Computed values

Compound	System	Method	Remark	Result
Pd-doped Mo(110) (one substitutional Pd in the topmost layer)	-	r²SCAN+rVV10 on rescaled rev-vdW-DF2 geometries	the same calculation in rev-vdW-DF2 missed its lab check on pure metals	E_sub (Pd replacing Mo, solid Pd and Mo as references) -0.37 eV; ΔE_seg (this site minus the equivalent site at 4.4 Å depth) -1.31 eV
Cl in place of one Si atom 0.3 Å below the Si-terminated C49-TiSi2(021) surface	axes a < c < b, Cl relaxes off the site	r²SCAN+rVV10 on rescaled rev-vdW-DF2 geometries	the same calculation in rev-vdW-DF2 missed its lab check on pure metals; the real surface would probably be partly covered by its own adatoms	Cl_Si defect formation energy with chemical potentials fixed by gas-phase HCl minus ½ H2 for Cl and the elemental solid for Si -0.95 eV; ΔE_seg (this site minus the equivalent site at 5.1 Å depth) -3.76 eV
one iodine atom incorporated on the molybdenum sublattice of tetragonal MoSi2 at 3.1 Å below the silicon-terminated (112) face	-	rev-vdW-DF2	this method missed its lab check on pure metals; metastable, as a structure with a displaced host atom lies over 1 eV lower	I_Mo defect formation energy with chemical potentials fixed by gas-phase HI minus ½ H2 for I and the elemental solid for Mo 6.31 eV
substitutional Mg at a top-layer Al site of the Al-terminated Al3Ta(110) surface	-	rev-vdW-DF2	this method missed its lab check on pure metals	E_sub (Mg replacing Al, solid Mg and Al as references) 0.26 eV; ΔE_seg (this site minus the equivalent site at 5.3 Å depth) -0.69 eV
one hafnium atom incorporated on the tungsten sublattice of tetragonal WSi2 at 5.1 Å below the silicon-terminated (112) face	-	RPBE on rescaled rev-vdW-DF2 geometries	the same calculation in rev-vdW-DF2 missed its lab check on pure metals	E_sub (Hf replacing W, solid Hf and W as references) 0.40 eV
C in place of one Ni atom 0.3 Å below the Ni/Si-terminated NiSi(111) surface	axes b < a < c, C relaxes off the site	rev-vdW-DF2	this method missed its lab check on pure metals	substitutional defect formation energy E_f (μ_C from gas-phase CH4 minus 2 H2, μ_Ni from the ferromagnetic elemental solid) 3.21 eV; ΔE_seg (this site minus the equivalent site at 4.0 Å depth) -0.74 eV
single F-for-Co substitution 4.3 Å under the mixed Co–Si termination of CoSi(100)	-	r²SCAN+rVV10 on rescaled rev-vdW-DF2 geometries	the same calculation in rev-vdW-DF2 missed its lab check on pure metals; the slab may have a lower magnetic state; the clean slab may be magnetic	substitution energy with F referenced to HF(g) − ½ H2(g) and Co to ferromagnetic bulk Co 3.86 eV
Br in place of one W atom 3.1 Å below the W(100) surface	-	r²SCAN+rVV10 on rescaled rev-vdW-DF2 geometries	the same calculation in rev-vdW-DF2 missed its lab check on pure metals	Br_W defect formation energy with chemical potentials fixed by gas-phase HBr minus ½ H2 for Br and the elemental solid for W 5.35 eV
single oxygen atom substituted into the iridium lattice 1.8 Å beneath the (100) face	off-site relaxation of O	rev-vdW-DF2	this method missed its lab check on pure metals; the real surface reconstructs, unlike this one; metastable, as the impurity lies over 1 eV lower away from the site	substitution energy of O for Ir (O referenced to gas-phase H2O minus H2, Ir to solid Ir) 4.22 eV; ΔE_seg (this site minus the equivalent site at 3.8 Å depth) -0.13 eV
single fluorine atom substituted into the ruthenium lattice 0.7 Å beneath the (10-10) face	off-site relaxation of F	BEEF-vdW on rescaled rev-vdW-DF2 geometries	the same calculation in rev-vdW-DF2 missed its lab check on pure metals; metastable, as the impurity lies lower away from the site	F_Ru defect formation energy with chemical potentials fixed by gas-phase HF minus ½ H2 for F and the elemental solid for Ru 0.94 eV; ΔE_seg (this site minus the equivalent site at 4.6 Å depth) -3.38 eV
TaSi2(10-12) slab with one Zn atom substituted at the Ta site 3.3 Å below its Si-terminated surface	-	BEEF-vdW on rescaled rev-vdW-DF2 geometries	the same calculation in rev-vdW-DF2 missed its lab check on pure metals	E_sub (Zn replacing Ta, solid Zn and Ta as references) 3.23 eV; ΔE_seg (this site minus the equivalent site at 4.2 Å depth) -0.52 eV
substitutional Sb at a top-layer Al site of the Al/Sc-terminated Al3Sc(111) surface	-	r²SCAN+rVV10 on rescaled rev-vdW-DF2 geometries	the same calculation in rev-vdW-DF2 missed its lab check on pure metals	substitutional impurity formation energy (μ_Sb set by gaseous SbH3 minus 3/2 H2, μ_Al by bulk solid Al) -2.41 eV; ΔE_seg (this site minus the equivalent site at 4.9 Å depth) -1.50 eV